Calculations on Ge on Zr's site next to a vacancy of O in monoclinic ZrO2 (P21/c) (charge +1, spin 1/2, on the O site with 3 Zr at a mean 2.09 Å, about C1 symmetry) with HSE06 (remark: this charge is never the stable one) yield a total net spin on germanium atoms of 0.48 electrons, a total net spin on oxygen atoms of 0.48 electrons and a total net spin on zirconium atoms of 0.04 electrons.